Simulation summary

1. Ge4 S5 Sb4 Te5 in P1, No. 1, Se substitutional on S (site 4 of 5), site fraction 1/10: PBEsol (remark: doubtful: it includes the strain energy of another functional's geometry) ΔE_sub 0.0 eV
2. Pb8 S5 Se3 in P2/m, No. 10, Te substitutional on Se (site 1 of 2), site fraction 1/6: PET-OMat-S (machine-learned potential) ΔE_sub 0.5 eV
3. A15 Ta3Au, Y substitutional on Ta, site fraction 1/24: HSE06 ΔE_sub 0.5 eV
4. Ge3 S2 Sn1 Te2 in Pm, No. 6, P substitutional on S (5-fold site), site fraction 1/8: SevenNet-l3i5 (machine-learned potential) ΔE_sub 0.7 eV
5. Cd1 Ge1 O4 Sn1 in Pmc21, No. 26, Si substitutional on Ge, site fraction 1/4: HSE06 (remark: doubtful: it includes the strain energy of another functional's geometry) ΔE_sub -1.1 eV
6. Pd2 Se3 Tl1 in P-3m1, No. 164, Ge substitutional on Tl, site fraction 1/6: PBEsol (remark: doubtful: it relaxed to a cell whose proportions differ from the given one's by over 8%) ΔE_sub 0.8 eV
7. Ti3SiO in Cmcm, N substituting for O, 1 in 6: SevenNet-0 (machine-learned potential) ΔE_sub 1.3 eV
8. Ga1 N1 Zr2 in P63/mmc, No. 194, Pb substitutional on Zr, site fraction 1/16: TM (remark: doubtful: it includes the strain energy of another functional's geometry) ΔE_sub 3.8 eV
9. Ga1 Pd1 Y2 in Fm-3m, No. 225, La substitutional on Y, site fraction 1/16: HSE06 ΔE_sub 0.4 eV
10. B2 CoFe in Pm-3m, V substituting for Co, 1 in 16: r2SCAN (remark: doubtful) ΔE_sub 0.5 eV
11. Cu2 Hf1 Se3 in P-1, No. 2, Cl substitutional on Se (next to 3 Cu and 3 Hf), site fraction 1/12: optB88-vdW (remark: doubtful: it includes the strain energy of another functional's geometry) ΔE_sub 0.5 eV
12. HfCoIn5 in P4/mmm, Cd substituting for In (12-fold site), 1 in 20: r2SCAN+rVV10+SOC ΔE_sub -0.2 eV
13. Al1 Ga1 Mg6 in P4/mmm, No. 123, Pb substitutional on Al, site fraction 1/4: r2SCAN ΔE_sub -0.4 eV
14. copper, Sn on a lattice site, site fraction 1/27: PBEsol (remark: doubtful) ΔE_sub 0.3 eV
15. Ga2 Mg1 N4 Sn1 in I-42m, No. 121, Bi substitutional on Sn, site fraction 1/4: r2SCAN ΔE_sub 2.9 eV
16. beta-calcium tetraborate, Sb substitutional on Ca, site fraction 1/4: PBEsol ΔE_sub 7.4 eV